Q: What does r2SCAN+rVV10 shifted to the HSE06 gap give for Rb4IBr3 in Cmmm?
A: The refractive index n (λ → ∞) is 1.63, the ε$_∞$ is 2.66, the index of refraction at 589 nm is 1.66, the birefringence in the long-wavelength limit is 0.001, the birefringence at 589 nm is 0.001 and the V-number is 34.

Q: What does r2SCAN+rVV10 shifted to the HSE06 gap give for RhI3 in R-3?
A: The refractive index n (λ → ∞) is 2.87, the ε$_∞$ is 8.26, the index of refraction at 589 nm is 3.74, the birefringence in the long-wavelength limit is 0.189, the birefringence at 589 nm is 0.356 and the photon energy at which the direct absorption coefficient reaches 1 μm⁻¹ is 2.14 eV.